Simulation summary

GGA-PBEsol predicts that double perovskite Cs2NaScCl6 has a calculated lowest direct bandgap of 3.968 eV.
AM05 gives 2H-SiC in P63mc an E_f of -0.26 eV atom⁻¹. In experiments on SiC (3C, F-43m), the formation enthalpy is -62.7 kJ/mol (298 K).
r2SCAN+rVV10 gives MgSn5O6 in P4mm (-0.75% biaxial strain in the (001) plane) a CBM effective mass of 0.37 m₀.
PET-OMat-S (machine-learned potential) gives Pb4SnS4Te in R3m (uniaxially strained by +1.5% along [010]) an elastic strain energy of 0.850 meV atom⁻¹ and a uniaxial tensile stress (negative in compression) of 0.668 GPa.
PBE+D3(BJ) predicts that Hf3S5Se in P3m1 (remark: doubtful) has a c-axis lattice parameter of 17.47 Å.
GGA-PBEsol predicts that MgCdTe2 in P3m1 has an E_f of -0.60 eV atom⁻¹.
GGA-PBEsol predicts that BaAg5 in P6/mmm has an E_f of -0.04 eV atom⁻¹.
r²SCAN gives Sn4SSe4Te3 in Pm an electronic DOS in a window of about ±0.4 eV centered on the Fermi energy of 0.348 states/eV per atom.
GGA-PBEsol gives Co4HfZrSi4 in Cmmm an electronic DOS in a window of about ±0.2 eV centered on the Fermi energy of 0.533 states/eV per atom.
SevenNet-0 (machine-learned potential) predicts that a 2D sheet of GaTe (uniaxial ε = +1.5% along the shortest lattice translation) has an elastic strain energy of 1.219 meV atom⁻¹ and a 2D uniaxial stress σ (positive in tension) of 0.675 N/m.
revTPSS predicts that Nb2O5 in Pmmn (remark: doubtful: it includes the strain energy of another functional's geometry) has a ΔE relative to I4/mmm of -135.4 meV atom⁻¹.
GGA-PBEsol gives Cu3PAs in P-6m2 (at 2 GPa) an electronic DOS in a window of about ±0.2 eV centered on the Fermi energy of 0.739 states/eV per atom.
GGA-PBE predicts that Mn2BiI in P3m1 (remark: doubtful) has an average nearest-neighbor distance ⟨dNN⟩ of 2.895 Å.
revTPSS gives Ga3AlP4 in R3m a calculated band gap of 1.47 eV.
MACE-MPA-0 (machine-learned potential) predicts that BiPd in P63/mmc has a ΔE relative to Cmc21 of -9.11 meV atom⁻¹.
GW (G0W0@PBEsol) gives double perovskite Ba2YBiO6 a calculated lowest direct bandgap of 3.452 eV.
GGA-PBEsol gives Hg3Al2S6 in R3 a hole effective mass (harmonic mean over directions) of 0.597 m₀.
PET-OMat-S (machine-learned potential) gives NiCu5 in P4/mmm (+0.5% uniaxial strain along [100]) a volume per atom of 11.6 A^3/atom.
GGA-PBEsol gives Zr2Ti2VN5 in R-3m (biaxial ε∥ = -0.8%, (0001) plane) a volume per atom of 10.0 A^3/atom.
GGA-PBEsol predicts that zinc-blende SnGe (4 GPa) has a lattice parameter a of 5.979 Å, a ρ_calc of 5.945 g/cm3, an average nearest-neighbor distance ⟨dNN⟩ of 2.589 Å, a distance from germanium to the closest atom in its first coordination shell of 2.589 Å, a longest Ge bond length in the first coordination shell of 2.589 Å and a volumetric change of -6.233 %.
SevenNet-l3i5 (machine-learned potential) predicts that CuCo2Ni in I4/mmm has a lowest optical phonon frequency at Γ (imaginary shown as negative) of 185.6 1/cm.
DFT-LDA gives B1 CdSe (relaxed from the rocksalt structure) an E − EWZ of 78.42 meV atom⁻¹.
GGA-PBEsol gives VS2 in Pa-3 ((001) in-plane biaxial strain of +2%, no out-of-plane cell relaxation) an average nearest-neighbor distance ⟨dNN⟩ of 2.398 Å, a distance from sulfur to the closest atom in its first coordination shell of 2.398 Å and a longest S bond length in the first coordination shell of 2.704 Å.
GGA-PBE predicts that InGaO3 in Cm (+1.5% biaxial strain in the (100) plane) has a lattice parameter a of 12.27 Å, a unit-cell parameter b of 3.274 Å, a c-axis lattice parameter of 6.544 Å, a ρ_calc of 6.126 g/cm3, an average nearest-neighbor distance ⟨dNN⟩ of 1.983 Å and a distance from gallium to the closest atom in its first coordination shell of 1.904 Å.